First-principles data

[r2SCAN meta-GGA] Mg2Ni3Al9 (No. 15): intraband plasma frequency = 3.22 eV, v_F,rms = 5.38 ×10⁵ m/s, resistivity–mean free path product (ρλ) = 27.4 ×10⁻¹⁶ Ω m², minimum plasma frequency = 2.69 eV, largest intraband plasma frequency = 3.63 eV, ρ_0λ along the best axis = 21.0 ×10⁻¹⁶ Ω m²
[r2SCAN+rVV10] Rb2LaThS4 (No. 10): lanthanum 5d density of states at the Fermi energy per eV per lanthanum atom = 1.20, lanthanum 4f density of states at the Fermi energy per eV per lanthanum atom = 0.15, thorium 6d density of states at the Fermi energy per eV per thorium atom = 1.52, thorium 5f density of states at the Fermi energy per eV per thorium atom = 0.41, sulfur 3p density of states at the Fermi energy per eV per sulfur atom = 0.095